Computed values

Li2CaPbCl6 (R3, No. 146), uniaxial strain ∥ [0001]: -1.5% by r2SCAN+D3(BJ) => calculated bandgap energy 4.6 eV
Sr4IrAg3 (R-3m, No. 166) by GGA-PBEsol => single-crystal elastic constant C33 74.76 GPa, single-crystal elastic constant C44 17.31 GPa, VRH Poisson's ratio 0.303, longitudinal acoustic velocity (polycrystalline average) 3.084 km s⁻¹, aggregate shear-wave velocity VS 1.639 km s⁻¹, θD from the mean sound velocity 183.2 K
Sc3Au4 (I4/mmm, No. 139), using the Sc3Cu4 cell parameters by DFT-LDA => calculated bandgap energy 0.0 eV
NaLiGeTeO6 (R3, No. 146), -1% (0001) biaxial strain by PET-MAD-S 1.6 (machine-learned potential) => cell volume per atom 11 Å³/atom
UNi2Ge2 (I4/mmm, No. 139), +3% (100) biaxial strain, out-of-plane dimension fixed by GGA-PBEsol => mean density of states in a window of roughly ±0.4 eV centred on EF 1.786 states/eV per atom, largest single-site spin moment (m_max) 1.972 Bohr magnetons, E_strain 27.15 meV/atom, average in-plane normal stress (+ tensile, − compressive) 8.601 GPa
Sr2PdAl (R3m, No. 160) by N12 => lowest zone-centre optic mode frequency (negative when imaginary) 71.90 1/cm
ScGeIO6 (P312) by HSE (remark: doubtful: the cell's symmetry or starting geometry may have kept it from a lower structure) => calculated lowest direct band-gap energy E_dir 2.428 eV, median photon energy of the optical transitions 8.089 eV
SnSc6Te10 (R-3m, No. 166), +1.5% (0001) biaxial strain by rVV10 => E_strain 3.305 meV/atom, average in-plane normal stress (+ tensile, − compressive) 1.113 GPa
WMo3S4Se2Te2 (P3m1, No. 156), ordered P3m1 structure with 8% unlike-atom pairs by mBEEF (remark: doubtful: it includes the strain energy of another functional's geometry) => total energy minus that of the P3m1 configuration in which 0% of pairs are unlike 0.517 meV/atom
Sc2Co3In (P6_3/mmc, No. 194) by r²SCAN => net magnetization 0.6 μB/atom
Ag5FCl4 (I4/mmm) by WC (remark: without LO-TO splitting) => highest-frequency Γ mode without LO–TO splitting 272 1/cm
Cs2PdF3I (Amm2, No. 38) by HSE (remark: doubtful) => hole eff. mass (directional harmonic avg.) 1.174 m₀
Mn6CN2 (P-31m), at 5 GPa by GGA-PBEsol => calculated bandgap energy 0.0 eV
BaCa3O4 (Pm-3m, No. 221) by SevenNet-l3i5 (machine-learned potential) => longitudinal acoustic velocity (polycrystalline average) 6.389 km s⁻¹, aggregate shear-wave velocity VS 3.672 km s⁻¹, θD from the mean sound velocity 475.4 K
MnCuCoAl (F-43m, No. 216) by r²SCAN => mean density of states in a window of roughly ±0.2 eV centred on EF 0.451 states/eV per atom, average electron speed at the Fermi level 5.583 10⁵ m/s, spin polarization near the Fermi level -28.79 %, G_Hill 72.59 GPa, modulus of elasticity (Hill average) 184.4 GPa, single-crystal elastic constant C11 173.7 GPa
LiO2Br (P42/ncm), +1.2% biaxial strain in the (001) plane by r2SCAN+D3(BJ) => cell volume per atom 14 Å³/atom
NbV2Sn (Ama2, No. 40) by r²SCAN => volumetric mass density 7.965 g/cm^3, average distance from each atom to its closest neighbor 2.591 Å, unit cell dimension a 5.090 Å, b lattice parameter 6.961 Å, lattice parameter c 7.378 Å, average Sn-site bond length (12 nearest neighbors) 2.844 Å
Cu2CoPbSe4 (I-42m, No. 121) by vdW-DF-cx => mean density of states in a window of roughly ±0.2 eV centred on EF 0.553 states/eV per atom, spin polarization near the Fermi level -9.31 %, largest single-site spin moment (m_max) 1.847 Bohr magnetons
Sn2Zn3Se2Te3 (C2/m) by r²SCAN => formation energy from the elements -0.3 eV/atom
Hg2Mg2S3Te (P4mm, No. 99), using the Hg2Cd2S3Te cell parameters by r²SCAN => mean density of states in a window of roughly ±0.2 eV centred on EF 0.162 states/eV per atom
Ti6In6P2N (C2/m, No. 12) by r²SCAN => unit cell dimension a 5.762 Å, b lattice parameter 9.965 Å, lattice parameter c 10.11 Å, volumetric mass density 6.127 g/cm^3, average distance from each atom to its closest neighbor 2.438 Å, cell angle beta (conventional cell) 100.9 °
Sc4RuCo3 (P4/mmm, No. 123) by DFT-LDA (remark: doubtful: it includes the strain energy of another functional's geometry) => formation energy from the elements -0.5 eV/atom
μ-Nb6Co7 (R-3m) by vdW-DF2 => net magnetization 0.0 μB/atom
Mn2IrRh2PtAl2 (P-4m2, No. 115), ordered P-4m2 structure with 33% unlike-atom pairs by HSEsol => mean density of states in a window of roughly ±0.4 eV centred on EF 0.136 states/eV per atom, spin polarization near the Fermi level 18.18 %, largest single-site spin moment (m_max) 4.165 Bohr magnetons